Simulation summary

Y2ZrO5 (space group P21/c) by DD-r²SCANH with spin-orbit coupling → calculated bandgap energy 6.5 eV
Nd4InTe3 (space group #139) by r²SCAN → width of the energy window where the principal components of Re ε differ in sign 0.00 eV, C* (CIE L*C*h) 9, CIE 1976 lightness (L*) 67, color coordinate a* -2, b* component in CIE L*a*b* color space 9, minimum plasma energy over polarizations 2.77 eV
Cd2SnGeP4 (space group #82) by Boltzmann equation in r²SCAN → fractional contribution of intermode tunnelling to κph at room temperature from the phonon Boltzmann equation in r2SCAN 0.38 %, ratio of κL in the most conductive direction to that in the least conductive at room temperature (Boltzmann transport, r²SCAN) 1.08, smallest principal value of the lattice thermal conductivity tensor at room temperature from the Boltzmann transport equation with r²SCAN 12.96 W/mK, average frequency-normalised phonon linewidth at room temperature (Boltzmann transport, r2SCAN) 0.57 %, avg. lattice thermal conductivity (LTC) at room temperature with the r2SCAN meta-GGA 13.6 W/mK
Te2SO7 (space group Pmn21), (010) surface by r²SCAN+rVV10 → ionization potential 8.6 eV
ZrNbRh6 (space group #225) by r²SCAN → atomic volume 15 Å3/atom
Zn2SeS (space group #115) by r²SCAN → density ρ 4.76 g/cm3, energy above the lowest-energy combination of other phases 10 meV per atom, atomisation energy per atom 3.01 eV atom⁻¹
AgMn(PO4)2 (space group #12) by r²SCAN+U → density ρ 4.23 g/cm3, energy above the lowest-energy combination of other phases 16 meV per atom
CsAg3Te3 (space group #223), (110) surface plane by r²SCAN → surface formation energy 0.3 J m⁻²
ScNiGa2 (space group #63), (021) surface plane, without spin polarization by r²SCAN → surface formation energy 1.6 J m⁻²
Ag2ZnSiSe3S (space group Cm), temperature: 900, bands: hse06, doping: 19 by Boltzmann transport at a constant relaxation time (r²SCAN's bands fitted to HSE06's, with spin-orbit coupling) → CRTA Seebeck coefficient α at 900 K for 10¹⁹ cm⁻³ electron doping -225 μV/K, conductivity effective mass m*c for 10¹⁹ cm⁻³ n-type doping at 900 K 0.21 mₑ, Nv*K* (n-type, 10¹⁹ cm⁻³, 900 K) 0.8, n-type PF_max (900 K, τ = 10 fs) 8.2 μW/(cm K²), best-axis power factor S²σ at optimal electron doping at 900 K for a relaxation time of 10 fs 8.8 μW/(cm K²), n-type power factor anisotropy at 900 K (best-axis peak over worst-axis value at the same doping) 1.2
CdZnTeSe (space group #160) by r²SCAN → enthalpy of formation -0.7 eV atom⁻¹
BaHf15O31 (space group #1) by PBE0 → optical dielectric constant 4.20, lowest zone-center optical phonon frequency 61 cm-1, maximum zone-center phonon frequency with LO-TO splitting 808 cm-1